DFT results

optB88-vdW gives a (101)-oriented slab of Au$_{2}$In (approximately 9 Å thick) (remark: doubtful) a near-Fermi-level density of states (DOS, window half-width ≈ 0.2 eV) of 0.374 states/eV per atom.

r2SCAN meta-GGA predicts that chlorine incorporated on the selenium sublattice (Cl$_\text{Se}$) (site 1 of 3) in Cd$_{3}$Hg$_{2}$Se$_{5}$ in Imm2 (4% Cl substitution) has a theoretical largest eigenvalue gap in the neighborhood of the Fermi level of 0.357 eV and a theoretical HOMO-LUMO energy gap ΔE$_{HL}$ of 0.000 eV.

GGA-PBEsol predicts that a neutral Ni vacancy (next to 3 P) in La2Ni2AsP in P-6m2 (24-atom cell) has an average outward movement of the atoms coordinating the defect site of 0.090 Å and a largest host-atom relaxation distance of 0.090 Å.

r2SCAN+rVV10 gives a neutral Sb-on-Ga antisite (site 4 of 4) in In4Ga4As3Sb5 in P1 (32-atom cell, from the pure elements) (remark: doubtful) an E$_{f}$ of 1.8 eV.

r2SCAN meta-GGA predicts that YScAsSe in R3m has a near-Fermi-level density of states (DOS, window half-width ≈ 0.4 eV) of 0.458 states/eV per atom.

DFT-LDA gives a neutral vacancy on the selenium sublattice (V$_\text{Se}$) (site 1 of 5) in MgZn$_{6}$Se$_{5}$Te$_{2}$ in R3m (42-atom supercell, referenced to the pure elements) (remark: doubtful: it includes the strain energy of another functional's geometry) an E$_{f}$ of 3.7 eV.

GGA-PBEsol gives Mo$_{2}$Co$_{3}$Si$_{4}$ in Imm2 a cell volume per atom of 13 Å³ per atom.

GGA-PBEsol gives a (10$\bar{1}$0) slab of Mg$_{2}$Ni$_{3}$As in P6$_{3}$/mmc (slab thickness = 8.6 Å) a work function Φ of 4.1 eV.

r2SCAN meta-GGA gives a (110) slab of Sc$_{5}$CN$_{4}$ in I4/m (slab thickness = 10.1 Å) a surface energy σ of 2.0 J/m^2.

SevenNet-l3i5 (machine-learned potential) gives a neutral nitrogen interstitial defect (N$_\text{i}$) in Au$_{4}$In in C2/m (30-atom supercell, In-rich conditions) an E$_{f}$ of 2.8 eV.

r2SCAN+rVV10 predicts that a neutral hydrogen interstitial defect (H$_\text{i}$) in Ba$_{4}$Ni in Fdd2 (calculated in a cell of 30 atoms) has a near-Fermi-level density of states (DOS, window half-width ≈ 0.4 eV) of 0.893 states/eV per atom.

PET-OMat-S (machine-learned potential) gives Hf$_{2}$Pt$_{2}$InSb in I$\bar{4}$2d a G$_{VRH}$ of 62.10 GPa, a polycrystalline Young's modulus (Hill) of 160.5 GPa, an elastic constant C$_{11}$ of 201.1 GPa, an elastic constant C$_{12}$ of 94.47 GPa, an elastic constant C$_{13}$ of 92.85 GPa and an elastic constant C$_{33}$ of 196.7 GPa.

PBEsol+DMFT gives TiMnFe$_{2}$Ir$_{2}$Al$_{2}$ in P$\bar{4}$m2 a maximum PM-phase persistent d-shell moment of 3.003 μ_B and a max. d-shell μ$_{inst}$ of 3.278 μ_B.

HSE06 hybrid DFT gives a (10$\bar{1}$0) slab of Zr$_{3}$C$_{2}$N in P$\bar{3}$m1 (slab thickness = 8.5 Å) (remark: doubtful: it includes the strain energy of another functional's geometry) a surface energy σ of 3.9 J/m^2.

r2SCAN meta-GGA predicts that a (110)-oriented slab of CrRh$_{4}$ (~13 Å thick ({210} of the parent cubic lattice)) (remark: doubtful) has a magnetization M of 0.2 μB per atom.

DFT-LDA predicts that CsCl-type TiRu has a near-Fermi-level density of states (DOS, window half-width ≈ 0.4 eV) of 0.313 states/eV per atom.